Calculated properties

underdense amorphous InGaZnO4 of density 4.75 g/cm³, In atom (neighbours O at 2.06, 2.07 and 2.07 Å; nearest metal Ga at 3.05 Å; 1.63 Å from the defect) with the most spin in its sphere at an O vacancy (charge +1; the missing O was bonded to 2 In and 1 Ga; nearest metals In at 1.6 Å, Ga at 1.9 Å, Zn at 2.5 Å, In at 2.8 Å and Ga at 3.0 Å); r²SCAN (remark: a learned potential made the glass; this form is never the stable one in HSE06); net s spin on the atom (in its PAW sphere) 0.063 electrons; net p spin on the atom (in its PAW sphere) 0.079 electrons; net d spin on the atom (in its PAW sphere) 0.011 electrons